Compound, System, Method, Remark, Surface segregation energy from a substitutional site in bulk RuAl to the SiC fracture surface (negative if favorable) [eV]
Mo_Ru substitutional defect at the coincidence-site interface of RuAl(110) and cubic (3C) SiC(111) with Si termination, "one solute atom per 1.64 nm², matched at 13:20 surface cells, rotated by 16.1°, SiC strained by 0.8% and -1.3%", r2SCAN, "not checked against measurements; an idealized interface, with no sites tried inside the SiC; the host has moments that may be an artifact; includes a transfer of charge that parted faces wouldn't have", 0.60